low-density amorphous InGaZnO₄ (5.24 g/cm³), Ga atom (bonded to 4 O; 1.98 Å from the defect) at an O vacancy holding one H (charge +1; as H on metal; the missing O was bonded to 1 In, 2 Ga and 1 Zn; nearest metals Ga at 2.0 Å, Ga at 2.0 Å, Zn at 2.1 Å, In at 2.4 Å and Zn at 3.7 Å); r²SCAN (remark: such values missed their lab check; a learned potential made the glass; the structure isn't a minimum in HSE06); quadrupole coupling C_Q of ⁷¹Ga -14.2 MHz; field-gradient asymmetry η 0.67